DFT results

Within harmonic transition-state theory on r2SCAN+rVV10//rev-vdW-DF2, the reaction Mo(CH2CHCH2)Cp(CO)2* → Mo(CH2CHCH2)Cp(CO)* + CO* on Mo(110) precovered with 11.4 H per nm² (1.75 nm² cell) (remark: the same calculation in rev-vdW-DF2 missed its lab check on clean surfaces' barriers; an adsorbed state may be short-lived; no saddle, as the path falls straight to the products; may be too fast, as any rise to the separated fragments isn't counted) is found to have a log₁₀ of the forward rate constant k_f (s⁻¹) at 200 °C of 11.1, a log₁₀ of the forward rate constant k_f (s⁻¹) at 300 °C of 11.6 and a log₁₀ of the forward rate constant k_f (s⁻¹) at 400 °C of 11.9.
the reaction CH3CH2CH2* → CH3CH2CH* + H* on Ru(0001) was studied in harmonic transition-state theory on r2SCAN+rVV10//rev-vdW-DF2 (remark: the same calculation in rev-vdW-DF2 missed its lab check on barriers), where its log₁₀ of the forward rate constant k_f (s⁻¹) at 200 °C equals 11.3, its log₁₀ of the forward rate constant k_f (s⁻¹) at 300 °C equals 11.6, its log₁₀ of the forward rate constant k_f (s⁻¹) at 400 °C equals 11.9 and its log10 of the reverse rate constant in s⁻¹ at 300 °C, per site at unit coverages equals 6.1.